one Cl2 molecule on free-standing graphene with a six-atom hole (one ring) whose 6 rim atoms are replaced by O, at the transition state for passing through by r²SCAN+rVV10 → distance of its centre of mass from the sheet's mid-plane 1.02 Å, lateral distance of its centre of mass from the defect's centre 0.19 Å, acute angle between the molecule's axis and the sheet's normal 11 degrees, Bader charge of the molecule 0.01 e, shortest distance from the molecule's Cl to the sheet's O 2.85 Å, Cl-Cl bond length in the molecule 1.969 Å